Calculated properties

With r²SCAN+rVV10, we obtain for Sc substituting for Zr (18-fold site) in Zr2Co12P7 (space group P-6) (1 in 4) (remark: doubtful: it includes the strain energy of another functional's geometry) a ΔE_sub of -0.07 eV.

Calculations on Br_Se (site 2 of 4) in hexagonal ordered In0.5Ga0.5Se (space group P-6m2) (substitution level 1/24) with HSE06+D3(BJ) (remark: doubtful: it includes the strain energy of another functional's geometry) yield a ΔE_sub of 1.30 eV.